[mBEEF] Mg3YSc3, (0001) film, about 13 Å thick (on the ordered crystal's own axes): density of states within about 0.2 eV of the Fermi level = 1.471 states/eV per atom
[PET-OMat-S (machine-learned potential)] Zn5MgS5Se [P3m1], neutral Se vacancy (V_Se), 48 atoms per supercell, pure elements as reference: formation energy = 3.38 eV
[HISS] (110)-oriented La2OSe2 surface [Cmc2_1], slab thickness = 16.1 Å: electron affinity = 3.19 eV
[DFT (r2SCAN)] Rh3Pt [I4/mmm], (100) surface, 3.8 Å film: density of states within about 0.2 eV of the Fermi level = 2.059 states/eV per atom
[HISS] RuTa2 [P-3m1]: density of states within about 0.4 eV of the Fermi level = 0.248 states/eV per atom
[DFT (r2SCAN)] (100)-oriented Pd2GdSi surface [Pnma], slab thickness = 11.0 Å: density of states within about 0.2 eV of the Fermi level = 0.533 states/eV per atom, spin polarisation near the Fermi level = -3.30 %, largest spin moment on one atom = 7.163 μB
[DFT (r2SCAN)] HgCu2SiS2Te2 [C2]: lattice constant a = 12.30 Å, lattice constant b = 5.821 Å, lattice constant c = 5.802 Å
[DFT-LDA] SnSi4C2Ge3 [Cm], neutral native C interstitial (C_i), 30-atom supercell: density of states within about 0.4 eV of the Fermi level = 0.150 states/eV per atom
[DFT (r2SCAN)] WTaSi [P-62m]: formation energy = -0.44 eV/atom
[DFT (PBEsol)] GaAlBaSe4 [Ama2]: mean electronic relative permittivity = 5.891, long-wavelength refractive index (mean over directions) = 2.427
[DFT (PBEsol)] AlRh3La2Si4 [P-4m2], neutral Si vacancy (V_Si) (site 2 of 3), 30 atoms per supercell, pure elements as reference: formation energy = 2.06 eV
[DFT (r2SCAN)] Zn2InAl2, (100) film, about 10 Å thick (on the ordered crystal's own axes), with Sn for the outermost In (remark: doubtful): density of states within about 0.2 eV of the Fermi level = 0.405 states/eV per atom